compound; space group; theory; lowest zone-center optical phonon frequency (negative if imaginary) [cm⁻¹]
BaCaO12Sn2Sr2Ti2; R3m; rigid-ion Morse (force field); -116.4